| Crystal | Symmetry | Method | Remark | Formation enthalpy [eV per atom] |
|---|---|---|---|---|
| BaMg2Zn | #160 | MS-PBEl | doubtful: it includes the strain energy of another functional's geometry | -0.05 |
| BiAsTe3 | Cm | rVV10 | - | -0.08 |
| NbWIr2 | Pmmm | SCAN | doubtful: it includes the strain energy of another functional's geometry | -0.51 |
| AgCu7 | Fm-3m | PET-OMat-S (machine-learned potential) | - | 0.06 |
| Ba2MgSbO6 | #225 | r2SCAN+D3(BJ) | - | -2.53 |
| ordered PbSe0.25Te0.75 | #123 | MS2 | doubtful: it includes the strain energy of another functional's geometry | -0.39 |
| ordered Cd0.25Zn0.75Se0.5S0.25Te0.25 | #8 | PET-OMAD-S (machine-learned potential) | - | -0.58 |
| YCuZn | #63 | BEEF-vdW | - | -0.32 |